Q: What does HSE06 give for Bi2SrBa3O in Immm (remark: doubtful: the cell and its end members may not have kept one structure)?
A: The energy of mixing ΔE_mix (reference states: Ba4Bi2O and Sr4Bi2O, both in space group I4/mmm) is -15.67 meV per atom.